According to r²SCAN, Al2SiSe (space group I-42d) has an ordinary index of refraction no (E ⊥ c) of 2.971 and a refractive index nc (E ∥ c) of 3.028.
According to r²SCAN, NbN2F5 (space group Imm2) has a na of 1.477, a refractive index for light polarized along the b axis of 1.431 and a refractive index nc (E ∥ c) of 1.418.
At the r²SCAN level, ordered MgTe0.5Se0.5 (space group I-42d) shows an ordinary index of refraction no (E ⊥ c) of 2.161 and a refractive index nc (E ∥ c) of 2.163.
At the r2SCAN and r2SCAN+rVV10 level, MgCdSeS (space group P3m1) shows an ordinary index of refraction no (E ⊥ c) of 2.216 and a refractive index nc (E ∥ c) of 2.203.